Calculated properties

| compound | case | theory | Wiberg index for the copper–fluorine bond | smallest Cu–O(water) Wiberg bond index (WBI) | largest Wiberg index between copper and any aqua ligand |
|---|---|---|---|---|---|
| CuF2(H2O)4⁺ (aq) | triplet state, octahedral geometry | ωB97M-V/SMD//B3LYP-D4 with no outer waters | 0.36 | 0.17 | 0.23 |